First-principles data

Task: estimate the rev-vdW-DF2 result for the surface reaction HCHO_ads → CH2_ads + O_ads on Ru(0001) with 9.8 × 10¹⁴ cm⁻² of preadsorbed CO (1.02 nm² of surface per periodic cell) (remark: not checked against measurements).
Answer: reaction energy E_rxn, non-interacting separate adsorbates -0.77 eV

Task: estimate the RPBE//rev-vdW-DF2 result for the reaction COH* → OH* + C* on Al/Ru-terminated RuAl(110) (remark: not checked against measurements).
Answer: reaction energy E_rxn, non-interacting separate adsorbates -0.20 eV